First-principles data

[r2SCAN+rVV10] cubic LaSn3(100)/tetragonal SnO2(100) junction: shortest distance across the interface = 2.16 Å, interface dipole = -2.43 eV
[r2SCAN+rVV10] P213 RuSi(100) on I4/mmm Sr4P2O(001): work of separation = 2.01 J/m², shortest distance across the interface = 2.46 Å, interface dipole = 2.01 eV
[r2SCAN] Ba3La4O9 [R3], (02-27) surface: surface energy γ = 0.7 J/m²
[r2SCAN+rVV10] Cmcm TaB(010) on Im-3m Ta(110): work of separation = 5.57 J/m², shortest distance across the interface = 2.15 Å, contact potential difference = -0.0654 eV